Simulation summary

Q: What does r2SCAN ΔSCF give for an In atom (neighbours O at 2.07, 2.12, 2.15 and 2.28 Å; H at 1.89 Å; nearest metal Ga at 3.14 Å; 1.89 Å from the defect) at interstitial H (charge -1; as H on metal; nearest metals In at 1.9 Å, In at 2.0 Å, Ga at 3.2 Å, Ga at 3.3 Å and Ga at 3.4 Å) in am-InGaZnO4 (remark: not checked against measurements; a learned potential made the glass; usually not the lowest form at this charge; includes a lasting rearrangement of the glass; without the cell's charged background, about 0.2 eV higher per unit of positive charge)?
A: The ΔBE(In 3d) relative to the In mean in the defect-free film is 0.24 eV.